We ran LDA on the neutral V_S defect (next to 3 Bi) in a sheet of SnBiSbS4 (28-atom cell) (remark: doubtful) and found that its electron affinity χ is 5.3 eV.
We ran PBE on a (101)-oriented surface of tetragonal platinum monosulfide (12.2 Å film) and found that its electron affinity χ is 5.0 eV.
We ran PBE on a (100)-oriented surface of ordered ZnSe0.8Te0.2 (space group I-4m2) (8.3 Å film) and found that its electron affinity χ is 3.8 eV.
When a (11-20)-oriented surface of AlBN2 (space group P3m1) (4.3 Å film) is calculated with PBE, the electron affinity χ is 3.1 eV.
We ran PBEsol on a (11-20)-oriented surface of Cd2MgS3 (space group P3m1) (4.1 Å film) and found that its electron affinity χ is 3.7 eV.
When the (11-20) surface of GaAlN2 (space group P3m1) (7.9 Å film) is calculated with PBE (remark: doubtful: the cell isn't fully relaxed), the electron affinity χ is 3.7 eV.
When a (010)-oriented surface of In3AsSb2 (space group Imm2) (13.5 Å film) is calculated with rSCAN, the electron affinity χ is 4.2 eV.
We ran LDA on a (11-20)-oriented surface of ordered PbSe0.5Te0.5 (space group R-3m) (4.5 Å film) and found that its electron affinity χ is 3.6 eV.
We ran HSE06@PBE on a (110)-oriented surface of beta-carborundum (4.6 Å film, hydrogen-capped) and found that its electron affinity χ is 2.1 eV.
We ran vdW-DF on a nanosheet of ordered GaSe0.5S0.5 (remark: doubtful) and found that its electron affinity χ is 3.6 eV.
When a (010)-oriented surface of TaNbO5 (space group P21/m) (3.8 Å film) is calculated with r2SCAN, the electron affinity χ is 3.9 eV.
We ran PBEsol on a (11-20)-oriented surface of wurtzite zinc(II) selenide (7.9 Å film) and found that its electron affinity χ is 3.7 eV. Experiment gives ZnSe (F-43m) an electron affinity of 4.09 eV (300 K).
We ran PBE on a (110)-oriented surface of chalcopyrite copper gallium ditelluride (space group I-42d) (8.6 Å film) and found that its electron affinity χ is 3.9 eV.
We ran HSE06 on a (11-20)-oriented surface of GaAl2Sb3 (space group P3m1) (8.7 Å film) and found that its electron affinity χ is 3.9 eV.
When a (010)-oriented surface of ordered Hf0.75Ti0.25O2 (space group Immm) (10.1 Å film) is calculated with PBEsol, the electron affinity χ is 5.0 eV.
When a (110)-oriented surface of NaCl-type rubidium hydride (10.5 Å film) is calculated with r²SCAN+rVV10, the electron affinity χ is 0.6 eV.